First-principles data

| Crystal | Symmetry | Case | Theory | Remark | Result |
|---|---|---|---|---|---|
| ScSnO₂ | R3̄m, #166 | - | HSE | - | average DOS within approximately ±0.2 eV of the Fermi level 0.106 states/eV per atom |
| SrMgAgSi₂ | I4̄m2, #119 | - | HISS+SOC | - | average DOS within approximately ±0.2 eV of the Fermi level 0.173 states/eV per atom |
| La₆Cd₃In | Pmm2, #25 | with the lattice vectors of La₆Tl₃In | r²SCAN | doubtful | average DOS within approximately ±0.2 eV of the Fermi level 1.156 states/eV per atom |
| NiAl5 | C2/m | - | r2SCAN+rVV10 | - | average DOS within approximately ±0.2 eV of the Fermi level 0.363 states/eV per atom; isotropically averaged Drude plasma energy 7.534 eV; direction-averaged ρλ 8.941 10⁻¹⁶ Ω m² |
| IrSnTe4 | C2/m | +4.5% uniaxial strain along [001], other dimensions held | mBEEF | - | average DOS within approximately ±0.2 eV of the Fermi level 0.474 states/eV per atom |
| V₂CuRuNi₂Ga₂ | C222, #21 | - | LDA | - | average DOS within approximately ±0.2 eV of the Fermi level 0.869 states/eV per atom |
| IrCd2 | Fm-3m | - | SCAN | - | average DOS within approximately ±0.2 eV of the Fermi level 0.458 states/eV per atom; average band velocity magnitude at EF 5.875 10⁵ m/s |
| Si₃C | P4̄m2, #115 | - | LDA | - | average DOS within approximately ±0.2 eV of the Fermi level 0.138 states/eV per atom |